DFT results

Formula  Space group  Case  Theory  Remark  Principal ¹⁷O hyperfine value (smallest in size) [MHz]  Principal ¹⁷O hyperfine value (middle in size) [MHz]  Principal ¹⁷O hyperfine value (largest in size) [MHz]  Core-polarization part of the isotropic ¹⁷O hyperfine coupling [MHz]
monoclinic HfO2  P21/c  In on Hf's site next to S on O's site, charge 0, spin 1/2, on the O site with 3 Hf at a mean 2.08 Å, about C1 symmetry, nucleus: O with 3 Hf at 2.08 to 2.14 Å, 2.99 Å from the atom with the most spin  HSE06 hybrid DFT  this charge is never the stable one  -2.90  -2.92  -15.3  3.25
baddeleyite (zirconia)  -  Cr$_{Zr}$ center, charge -1, spin 3/2, about C1 symmetry, nucleus: O with 1 Cr at 2.09 Å and 3 Zr at 2.15 to 2.26 Å, 2.09 Å from the atom with the most spin  HSE06 hybrid DFT  -  1.44  1.57  3.90  -0.32